r2SCAN meta-GGA predicts that ZnSi2O5 in C222_1 has a ΔH_f of -2.63 eV atom⁻¹.
r2SCAN meta-GGA predicts that CaVO3F in Pnma has a ΔH_f of -3.14 eV atom⁻¹.
r2SCAN meta-GGA gives CsFe4S8 in P1 a ΔH_f of -0.49 eV atom⁻¹.
r2SCAN meta-GGA gives NbCoB in Pmmn a ΔH_f of -0.55 eV atom⁻¹.
r2SCAN+D4 predicts that Ge2Sb4Te3 in P-3m1 has a ΔH_f of -0.02 eV atom⁻¹.
r2SCAN meta-GGA gives Pt4O5 in P42/m a ΔH_f of -0.52 eV atom⁻¹.
HSE06 hybrid DFT gives KCaGd2Y3O5Br2Cl4 in Cm a ΔH_f of -2.87 eV atom⁻¹.
r2SCAN meta-GGA predicts that AlSi4C4N in P3m1 has a ΔH_f of -0.54 eV atom⁻¹.
r2SCAN meta-GGA predicts that MnGaSi in Fdd2 has a ΔH_f of -0.08 eV atom⁻¹.
DFT (PBEsol) gives NbMnBe2 in R-3m a ΔH_f of -0.07 eV atom⁻¹.
r2SCAN meta-GGA gives DyNiGe3 in Cmmm a ΔH_f of -0.61 eV atom⁻¹.
r2SCAN meta-GGA gives CdMn3S4 in P-43m a ΔH_f of -1.03 eV atom⁻¹.
r2SCAN meta-GGA gives MgNb in C2/m (no spin) a ΔH_f of 0.02 eV atom⁻¹.
r2SCAN meta-GGA predicts that Li4CrSi5N10 in Cm has a ΔH_f of -1.07 eV atom⁻¹.
r2SCAN+U predicts that VO2(M1) has a ΔH_f of -2.46 eV atom⁻¹. As measured, VO2 (P21/c) has a formation enthalpy of -714.1 kJ/mol (298 K).
r2SCAN meta-GGA gives YIrO4 in Pc a ΔH_f of -2.04 eV atom⁻¹.